DFT-LDA gives PbSi4C2Ge3 (R3m) (+2.4% biaxial strain parallel to (0001), zero out-of-plane strain) a N(E) within ~0.2 eV of EF of 0.198 states/eV per atom.
DFT (PBEsol) gives ReWO6 (P4/mmm) (at 4 GPa) a volume change of -1.519 %.
SevenNet-l3i5 (machine-learned potential) predicts that ordered Hg0.5Mg0.5S (P3m1) (uniaxially strained by +2% along [0001], zero transverse strain) has a strain energy per atom of 2.436 meV per atom and a uniaxial stress (+ tensile, − compressive) of 1.548 GPa.
DFT (PBE) predicts that manganese monosulfide (Cmc2_1) (remark: doubtful: it includes the strain energy of another functional's geometry) has a formation enthalpy of -0.6 eV/atom. In experiments on MnS (α, Fm-3m), the formation enthalpy is -51.2 kcal/mol (298 K).
DFT (PBEsol) predicts that face-centered cubic metallic rhodium has an elastic stiffness coefficient c44 of 213.6 GPa, a melting temperature of 2172 K, a polycrystalline Poisson's ratio ν (Hill average) of 0.253, a vL (polycrystal) of 6.481 km/s, a transverse acoustic velocity vT in polycrystalline form of 3.728 km/s and a Debye characteristic temperature from elastic data of 517.8 K. When it is measured, the C44 is 184 GPa (fcc, 300 K), the melting point is 2239 K (fcc), the Poisson's ratio is 0.258, the longitudinal speed of sound is 6190 m/s (fcc, 293 K), the transverse speed of sound is 3465 m/s (polycrystal, 293 K) and the Debye temperature is 480 K (fcc).
DFT (r2SCAN) gives TiGeO4 (Cmmm) (remark: doubtful: it includes the strain energy of another functional's geometry) a formation enthalpy of -2.6 eV/atom.
DFT (PBEsol) gives monoclinic copper germanium sulfide (Cc) (-1% (001) biaxial strain) an average volume per atom of 18 A^3/atom.
DFT (PBE) predicts that PbCu2O2 (C2/c) (-0.75% (001) biaxial strain) has an average electron effective mass of 0.42 m_0.
DFT (r2SCAN) gives PbSi5C3Ge3 (Cm) an average volume per atom of 16 A^3/atom.
DFT (PBE) predicts that Pd2CoMn (Pmmm) has a unit-cell edge length a of 2.771 Å, a b lattice parameter of 3.722 Å, a lattice constant c of 5.465 Å, a density of 9.627 g cm⁻³, an average nearest-neighbor distance of 2.680 Å and a minimum distance from Mn to its nearest neighbors of 2.709 Å.
DFT (PBE) gives cubic potassium cadmium fluoride a density of 3.887 g cm⁻³, an average nearest-neighbor distance of 2.418 Å, a unit-cell edge length a of 4.466 Å and an average nearest-neighbor distance at the 6-coordinate Cd site of 2.233 Å.
DFT (PBEsol) gives Ge2SnSiO8 (Pm) (+1% biaxial strain parallel to (001), zero out-of-plane strain) an orientationally averaged effective hole mass (harmonic average) of 1.356 m_0, a strain energy per atom of 3.152 meV per atom and a ⟨σ∥⟩ (tension positive) of 5.513 GPa.